{"compound": "Ag2Li2MoO4", "space_group": "C2/m", "method": "hybrid DFT (HSE06)", "mean density of states in a window of roughly ±0.2 eV centred on EF [states/eV per atom]": 0.087}